Calculated properties

r²SCAN+rVV10 gives KNa3Th2Te6 in #12 a K 3p PDOS per atom integrated over occupied states of 6.0, a mean energy of the filled potassium 3p states measured from the valence band edge of -12.99 eV, a Th 6d PDOS per atom integrated over occupied states of 2.4, a Th 5f PDOS per atom integrated over occupied states of 0.6, a mean energy of the filled thorium 5f states measured from the valence band edge of -0.96 eV and a Te 5s PDOS per atom integrated over occupied states of 1.7. r²SCAN predicts that Sc2ZrPt2 in P4/mbm has a N(EF) of 0.88 per eV per atom.